Simulation summary

Calculations on PdSnSe2 (Imma, no. 74) with r2SCAN+rVV10 yield a mass density of 6.66 g/cm³, an energy above the lowest-energy combination of other phases of 112 meV atom⁻¹, an E_coh of 3.68 eV atom⁻¹ and a DOS at EF of 0.07 per eV per atom.
With DFT-r2SCAN, we obtain for CaTa2N4 (Cmcm) a r2SCAN-calculated ε_inf of 10.32.
Calculations on the (100) surface of SrLa2O4 (Fd-3m) with DFT-r2SCAN (remark: may be polar) yield a surface formation energy of 1.12 J/m².
With phonons alone in r2SCAN, at 300 K, we obtain for Nb4Pd5 (I4/mmm, no. 139) a 300 K mean free path of conduction electrons of 2.2 nm and a phonon-limited electrical resistivity at 300 K of 79.51 μΩ·cm.
With r2SCANh, of the electrons alone, at long wavelengths, we obtain for Ra2Ta2O7 (Cmcm, no. 63) a birefringence magnitude of 0.129 and an index of refraction of 2.043.
Calculations on AuGeTe (P3m1) with r2SCAN+rVV10, from the Fermi surface yield a mean plasma frequency of 7.59 eV.
With Boltzmann equation in r2SCAN+rVV10, with Ba's mass set to 39.1, we obtain for LiBa2AlGe2 (Ibam, no. 72) (temperature: 300, mass of: Ba, mass: 39.1) (remark: without scattering by electrons; metallic, and in good metals electrons carry most of the heat; the lattice part leaves out scattering by electrons, so may be too high) a r2SCAN Boltzmann-transport lattice thermal conductivity κ_lat at 300 K, averaged over x, y and z, with the mass of one element artificially changed of 3.42 W/(m·K), a lattice thermal conductivity along the most conductive direction at 300 K (BTE, r2SCAN, atomic mass of one element changed) of 4.58 W/(m·K), a lowest directional κL at 300 K (r2SCAN, phonon BTE, mass of one element altered) of 2.01 W/(m·K), a κL,max/κL,min at 300 K (r²SCAN, BTE, mass of one element modified) of 2.28, a direction-averaged κL at 300 K without isotope scattering (r2SCAN phonon BTE, modified atomic mass for one element) of 3.51 W/(m·K) and a κL along a at 300 K (BTE, r2SCAN, one element's mass modified) of 3.67 W/(m·K).
With a learned potential, in random cells that it relaxed and DFT didn't, we obtain for YPdAg2 (I4/mmm, no. 139) (pair: Ag Pd) an ordering energy from a machine-learning potential, with cells relaxed by the potential rather than by DFT of 40 meV atom⁻¹.
With r2SCAN+rVV10, we obtain for CuHg2InSe4 (Cm, no. 8) (remark: without scattering by electrons) a lattice thermal conductivity along the a axis at 300 K from the Boltzmann transport equation with r2SCAN of 0.51 W/(m·K), a κph(300 K) parallel to b from the Peierls–Boltzmann equation at the r²SCAN level of 0.80 W/(m·K), a κph ∥ c (300 K, BTE, r2SCAN) of 0.61 W/(m·K), an isotopically pure average lattice thermal conductivity at 300 K (r2SCAN, BTE) of 0.62 W/(m·K) and a lattice thermal conductivity along the most conductive direction at 300 K (BTE, r2SCAN) of 0.80 W/(m·K).
With DFT-r2SCAN, we obtain for Nd3ThN4 (Cmmm) a ΔHf of -1.68 eV atom⁻¹.
With DFT-HSE06, we obtain for CuMgInTe3 (Cm, no. 8) a computed band gap Eg of 1.36 eV.
With DFT-r2SCAN, we obtain for Sr2LaFe2O7 (Cmme, no. 67) a ΔHf of -2.63 eV atom⁻¹.